First-principles data

formula & space group & functional & result \\
\hline
cubic B1 Co6 Hf2 & Fm-3m, #225 & DFT (r2SCAN) & B0 222 GPa \\
monoclinic Br6 Pu1 Rb3 & P21/c, #14 & r2SCAN+rVV10 & magnetic moment at the Pu site 4.80 μ_B \\
monoclinic Au2 F6 Pt1 & P21/c, #14 & r2SCAN+rVV10 shifted to the HSE06 gap & theoretical absorption edge offset above Eg 0.52 eV; direct absorption onset at α = 10 μm⁻¹ 2.21 eV; α_direct at λ = 589 nm 0.48 per μm; ideal solar conversion efficiency of a 0.5 micron thick PV cell without phonon-assisted absorption 15.9 % \\
trigonal Cs1 F6 Li1 Th1 & P312, #149 & r2SCAN+SOC & VB spin splitting 220 meV; conduction-band spin splitting Δc 0.00 meV; SOC-induced spin-splitting parameter α (conduction band) 0.05 eV Å \\